In3Al4P3As4 [No. 160], (0001) plane strained biaxially by +1.6% by PBEsol → perpendicular strain ε⊥ along the (0001) normal -0.889 %
sodium bismuth sulfide [No. 166], at 3 GPa by PBE+D3 → volume per atom 23 Å³/atom